Calculated properties

| Crystal | Symmetry | Case | Method | Remark | ⁹¹Zr anisotropic hyperfine coupling constant b (A∥ = a + 2b) [MHz] |
|---|---|---|---|---|---|
| monoclinic ZrO₂ | - | Mg–Ta complex (Mg_Zr–Ta_Zr), charge -2, spin 1/2, about C1 symmetry, nucleus: Zr with 7 O at 1.98 to 2.37 Å, 3.87 Å from the atom with the most spin | DD-PBE0 on HSE06 geometries | hardly checked against measurements for such a metal; the isotropic part lacks core polarization | 1.24 |
| HfZrO₄ | Pc | F–La complex (F_O–La_Hf), polar orthorhombic phase, Hf and Zr in alternate (001) planes, charge +1, spin 1/2, on the O site with 1 Hf and 2 Zr at a mean 2.11 Å, about C1 symmetry, nucleus: Zr with 7 O at 2.02 to 2.29 Å, 4.02 Å from the atom with the most spin | PBEsol on HSE06 geometries | a lower, rearranged state exists; the isotropic part lacks core polarization | -5.79 |